Computed values

When the gallium vacancy in IGZO (InGaZnO4) (No. 10) (Ga and Zn ordered in rows, charge 0, spin 1/2, about C1 symmetry, nucleus: O with 1 O at 1.32 Å and 1 In at 2.34 Å, part of the defect and with the most spin) is calculated with HSE06 (remark: the state is in doubt), the isotropic hyperfine interaction with the oxygen-17 nucleus is -51.5 MHz, the b(¹⁷O) in A∥ = a + 2b is -90.3 MHz, the ¹⁷O C_Q is 17.4 MHz, the asymmetry parameter of the electric-field-gradient (EFG) tensor is 0.69, the local spin population from Voronoi analysis is 0.524 electrons and the N_s↑ − N_s↓ in the atom's PAW sphere is 0.010 electrons.